PBE+D3(BJ) run on Ga8TeSe7 [P3m1, #156], +1.5% strain along [11-20], no Poisson relaxation finished: average nearest-neighbor distance ⟨dNN⟩ = 2.476 Å, minimum distance from Te to its nearest neighbors = 2.614 Å, maximum first-shell bond length around tellurium = 2.619 Å
GFN1-xTB (tight binding) run on zinc blende SiGe finished: incompressibility = 76 GPa
r2SCAN meta-GGA run on WSe2, sheet finished: EA = 3.47 eV
DFT (PBE) run on VMnO3 [R-3, #148] finished: cell volume per atom = 10.3 Å³ per atom
r2SCAN meta-GGA run on Zn2SSe [P3m1, #156], uniaxial [11-20] strain of +3% finished: hole effective mass mh* harmonically averaged over directions = 0.432 m_e, strain energy = 4.941 meV per atom, uniaxial tensile stress (negative in compression) = 2.516 GPa
SevenNet-0 (machine-learned potential) run on Cs2Pb2Cl3Br3 [Pmmm] finished: incompressibility = 20 GPa
WC run on CoNiCu [Imm2], +3% biaxial strain in the (100) plane finished: density of electronic states g(E) within roughly 0.2 eV on either side of the Fermi level = 1.183 states/eV per atom, ⟨vF⟩ = 2.336 10⁵ m/s, near-EF spin polarization = -72.88 %, largest local spin magnetic moment μ_spin = 1.681 Bohr magnetons
r2SCAN meta-GGA run on InCuSe2 [I4_1/amd, #141] finished: crystallographic density Dx = 6.812 g/cm3, average nearest-neighbor distance ⟨dNN⟩ = 2.672 Å, length of lattice vector a = 5.484 Å, length of lattice vector c = 10.90 Å, minimum pair distance r_min around Cu sites = 2.649 Å; vs measured: InCuSe2 (chalcopyrite, I-42d): density = 5.65 g/cm³